Computed values

Compound & Symmetry & Functional & Formation energy per atom [eV per atom] \\
\hline
Ga$_{2}$AlSb$_{3}$ & I$\bar{4}$m2 & r²SCAN & -0.24 \\
LaMgGa & P$\bar{6}$2m & HSEsol & -0.57 \\
BaPdAl & Pbcm & r²SCAN & -0.61 \\
WSn & P2$_{1}$3 & r²SCAN & 0.62 \\